When cubic Ta$_3$Sn (space group #223) (ε_[111] = -1.5%, uniaxial) is calculated with DFT (r2SCAN) (remark: doubtful: the k-mesh, or the interpolation on it, may be too coarse), the total energy per atom referenced to zero strain is -0.182 meV/atom and the axial stress under uniaxial loading (tensile positive) is -0.010 GPa.

When monoclinic Cs$_2$TiF$_4$Cl$_2$ (space group #12) ((001) biaxial strain, ε = -1.6%) is calculated with DFT-PBEsol (remark: doubtful), the cell volume per atom is 26.1 Å^3/atom.

We ran DFT-PBEsol on rhombohedral In$_2$PAs (space group #160) ((0001) biaxial strain, ε = +2%) (remark: without LO-TO splitting) and found that its maximum zone-center phonon frequency (no LO-TO splitting) is 313 cm⁻¹.

When tetragonal GaAlN$_2$ (space group #129) (+1.6% equibiaxial strain in (001), other strain components zero) is calculated with DFT (LDA), the calculated band gap E$_g$ is 1.59 eV.